Crystal & Symmetry & System & Functional & Remark & Highest optical phonon frequency at Γ [cm⁻¹] \\
\hline
Ti2TaMo3 & Cmm2 & - & EAM (force field) & without LO-TO splitting & 283 \\
HfW2AlN4 & P3m1, no. 156 & - & PET-OMat-S (machine-learned potential) & without LO-TO splitting & 764 \\
Ti4IrPd & P4/mmm & - & r2SCAN meta-GGA & without LO-TO splitting & 337 \\
Hf3SnSe6Te2 & P2/m, no. 10 & - & rVV10 & without LO-TO splitting & 199 \\
Sr2HfO4 & Pbam, no. 55 & - & DFT (PBEsol) & without LO-TO splitting & 631 \\
YbHgSn & P63mc & -1% biaxial strain in the (0001) plane & r2SCAN meta-GGA & without LO-TO splitting & 144 \\
SrCo2As2 & I4/mmm & - & SevenNet-l3i5 (machine-learned potential) & without LO-TO splitting & 242 \\
CaMgPH & R-3m, no. 166 & ε_biax = +1% in the (11-20) plane & r2SCAN meta-GGA & without LO-TO splitting & 1167 \\
Rb2YGaBr6 & R-3 & - & HSE06 hybrid DFT & without LO-TO splitting & 179 \\
Ag3TaSe4 & P-43m, no. 215 & - & PET-OMat-S (machine-learned potential) & without LO-TO splitting & 243 \\
CuHg2AlS4 & I-4 & - & DFT (PBEsol) & without LO-TO splitting & 427 \\
MgCd2ZnO4 & P3m1, no. 156 & - & PET-MAD-S 1.6 (machine-learned potential) & without LO-TO splitting & 604 \\
Sb2SO6 & C2/c, no. 15 & ε_biax = -1.5% in the (010) plane & r2SCAN meta-GGA & without LO-TO splitting & 1177 \\
InGa4AlSb6 & P3m1, no. 156 & under uniaxial strain of -3% in the [11-20] direction & SOGGA & without LO-TO splitting & 326 \\
Pt3CuAl2 & P3m1, no. 156 & - & r2SCAN meta-GGA & without LO-TO splitting & 404 \\
Ca2CdSe3 & Immm, no. 71 & - & SevenNet-l3i5 (machine-learned potential) & without LO-TO splitting & 255 \\